First-principles data

| Crystal | Symmetry | Case | Method | Result |
|---|---|---|---|---|
| RbLiPbF6 | P-31c | - | r2SCAN+rVV10 | density 4.45 g/cm³; energy above competing phases 44 meV/atom; cohesive energy 3.84 eV/atom |
| tetragonal cadmium beryllium sulfide (Cd3BeS4) | I-42m | - | r²SCAN | density 4.47 g/cm³; energy above competing phases 31 meV/atom; cohesive energy 3.23 eV/atom |
| monoclinic HgTeSe2 | C2/m | - | r2SCAN+rVV10 | density 7.37 g/cm³; energy above competing phases 10 meV/atom; cohesive energy 2.29 eV/atom |
| triclinic Pb7PdGa16Te16Se16 | P1 | - | HSEsol | density 6.17 g/cm³; energy above competing phases 59 meV/atom |
| cubic lithium magnesium platinum antimonide (LiMgPtSb) | F-43m | - | r2SCAN+rVV10 | density 8.58 g/cm³; energy above competing phases 124 meV/atom; cohesive energy 3.73 eV/atom; states at Fermi level 0.08 per eV per atom |
| orthorhombic lutetium iron germanide (LuFe4Ge2) | Pnnm | non-spin-polarized | r²SCAN | density 9.68 g/cm³; cohesive energy 4.31 eV/atom; states at Fermi level 1.578 per eV per atom |
| monoclinic MnGe2Se4 | Cc | - | r²SCAN | density 4.54 g/cm³; energy above competing phases 76 meV/atom; cohesive energy 3.41 eV/atom |
| monoclinic Ba-Zn-Ga compound Ba2ZnGa | P2_1/m | - | r²SCAN | density 4.94 g/cm³; energy above competing phases 6 meV/atom; cohesive energy 2.43 eV/atom; states at Fermi level 0.71 per eV per atom |
| KZn(CO3)F | P-6c2 | - | r2SCAN+rVV10 | density 3.42 g/cm³; energy above competing phases -24 meV/atom; cohesive energy 4.86 eV/atom |
| tetragonal cadmium antimonide (CdSb2) | I4_122 | - | r2SCAN+rVV10 | density 6.27 g/cm³; energy above competing phases 20 meV/atom; cohesive energy 2.34 eV/atom |
| hexagonal Sm-Rh-In compound SmRhIn | P-62m | - | r²SCAN | density 9.33 g/cm³; energy above competing phases 5 meV/atom; states at Fermi level 0.66 per eV per atom |
| orthorhombic Sr5GeSb2 | Pnma | - | r2SCAN+rVV10 | density 4.41 g/cm³; energy above competing phases -9 meV/atom; cohesive energy 3.49 eV/atom |